Simulation summary

intermetallic MnIr3 (P4/mmm), (110) biaxial strain, ε = +2.25% by GGA-PBEsol (remark: not the ground state) -> strain normal to the (110) plane -1.001 %